Computed values

| crystal | case | functional | remark | mean H-O ICOHP (added H bonded to 1 O) [eV] | mean H-O bond order ICOBI (added H bonded to 1 O) |
|---|---|---|---|---|---|
| HF-dosed m-HfO2(-111), initially clean, at an uptake of 10.7 HF nm⁻² | in-plane supercell area: 1.31 nm2 | r²SCAN+rVV10 | a rebuilt layer, which a real surface needn't reach; from a provisional projection | -9.04 | 0.72 |
| OH-terminated amorphous SiO2 (restructured, HCl uptake of 2.8 molecules nm⁻²) | in-plane supercell area: 1.45 nm2 | r²SCAN+rVV10 | a rebuilt layer, which a real surface needn't reach; from a provisional projection; one patch of a glass that a learned potential made | -8.62 | 0.67 |
| initially bare anatase TiO2(101), after adsorbing 5.2 HF per nm² | 1.16 nm² cell | r²SCAN+rVV10 | from a provisional projection | -9.33 | 0.78 |
| (111)-oriented bixbyite-phase In2O3 with HCl adsorbed on its previously bare surface at an areal density of 5.1 nm⁻² | in-plane supercell area: 1.78 nm2 | r²SCAN+rVV10 | a rebuilt layer, which a real surface needn't reach; from a provisional projection | -9.01 | 0.76 |